First-principles data

Within PET-OMat-S (machine-learned potential), RbGeBrI₂ (space group Cm, No. 8) (remark: without LO-TO splitting) is found to have a highest optical phonon frequency at Γ of 181 cm⁻¹. CaPd₅ intermetallic (space group P6/mmm, No. 191) was studied in PBEsol, where its elastic stiffness coefficient c33 equals 269.6 GPa, its elastic stiffness coefficient c44 equals 59.21 GPa, its ν_H equals 0.307, its polycrystalline longitudinal sound velocity equals 4.918 km s⁻¹, its shear sound speed (polycrystalline) equals 2.595 km s⁻¹ and its θ_D from elastic constants equals 332.7 K. Within PBE, Ni₄GeSi₃ (space group Pm, No. 6) is found to have a d_min(Si–first shell) of 2.280 angstrom and a maximum first-shell Si–neighbour separation r_max of 2.753 angstrom. CoPtNiAl3 (space group Amm2) was studied in r2SCAN, where its calculated band gap equals 0.00 eV.